Simulation summary

SnHgS2 (space group P-3m1), Pb substituting for Sn, 1 in 9 by HSE06 -> calculated widest gap near the Fermi level 0.569 eV, calculated gap between filled and empty levels 0.077 eV
LaYFe₂CGe₂ (space group Cm) by HSE06 (remark: doubtful: it includes the strain energy of another functional's geometry) -> energy of formation -0.21 eV per atom
Ru₂CoCuAl₂ (space group P4/mmm), (110) face, t_film = 6.1 Å by PBEsol -> work function 4.91 eV
LaPt₃Sb (space group I4mm), (100) face, t_film = 8.3 Å by HSE06 (remark: doubtful: it includes the strain energy of another functional's geometry) -> surface energy 1.03 J/m²
2H-NbSe₂ (space group P6₃/mmc) by r2SCAN+D3(BJ) -> lattice constant a 3.457 Å, lattice constant c 12.92 Å [expt.: a = 3.442, c = 12.54 Å (2Ha-NbS2 type, 293 K)]
G-phase MnAl₁₂ by vdW-DF2 -> density of states within about 0.4 eV of the Fermi level 0.342 states/eV per atom
Mg₂RuCoSb₂ (space group C2/c) by PBEsol+DMFT -> largest lasting moment of a d shell in the paramagnet 0.398 μB, largest instantaneous moment of a d shell 1.398 μB
RhTeBr (space group C2/m), sheet, 1 layer by HSE06+D3 -> electron affinity 4.10 eV
theta-Al₂Cu, Ti_Cu, x_Ti = 25% by r2SCAN -> density of states within about 0.4 eV of the Fermi level 0.406 states/eV per atom
Nb₅Cu (space group P4/mmm), (101) face, t_film = 12.4 Å by PBEsol -> work function 3.57 eV
RhNi3 (space group Pmmn), (100) surface, 8.2 Å film by r2SCAN -> surface energy 2.04 J/m²
Be₂HgZnTe₄ (space group P3m1) by r2SCAN -> hole mass (harmonic mean over directions) 0.303 m_e
CuAuB₂S₄ (space group P1) by PET-OMat-S (machine-learned potential) -> transverse speed of sound in a polycrystal 2.426 km/s, elastic Debye temperature 311.7 K
Pb4Se3Te (space group Imm2) by LDA (remark: doubtful: it includes the strain energy of another functional's geometry) -> energy of formation -0.45 eV per atom
ordered SnS₀.₅Te₀.₅ (space group Pmc2₁), (010) face, t_film = 4.6 Å by HISS (remark: doubtful: the cells may differ in a second way, such as a distortion that only some of them made, so their differences needn't come from the stated change) -> calculated smallest direct gap 2.058 eV
Ca2Zn4GeSi3 (space group P-4m2), neutral Ca vacancy, 30-atom cell by HISS -> density of states within about 0.4 eV of the Fermi level 0.177 states/eV per atom
hexagonal CoS, (10-10) face, t_film = 11.4 Å by HISS -> density of states within about 0.2 eV of the Fermi level 0.280 states/eV per atom
Y2FeIr4P3 (space group C222), Au substituting for Ir (site 2 of 3), 1 in 12 by PBEsol -> substitution energy 1.92 eV
Fe₅CoPt₄ (space group Pmmm) by r2SCAN -> bulk modulus 211 GPa
Ti₄Nb₄Rh (space group I4/mmm), substitutional vanadium impurity at the Nb site, substituted fraction x = 1/12 by PET-MAD-S 1.6 (machine-learned potential) -> substitution energy 0.08 eV
SnPt₂STe₂Se₃ (space group Cm) by optB88-vdW (remark: doubtful: it includes the strain energy of another functional's geometry) -> energy of mixing from SnPt2SSe5 and SnPt2STe5 in the Cm structure 1.315 meV/atom
Sr₂PdAuZn₂ (space group Pmc2₁) by HSE06 -> density of states within about 0.4 eV of the Fermi level 0.431 states/eV per atom, energy of mixing from SrPdZn and SrAuZn in the Pnma structure 4.055 meV/atom
MgCd₂Hg₂Se₅ (space group I-4m2) by HSE06 -> calculated band gap 0.96 eV
HfNi6Si6 (space group P6/mmm), (10-11) surface, 11.1 Å film by PBEsol -> work function 4.96 eV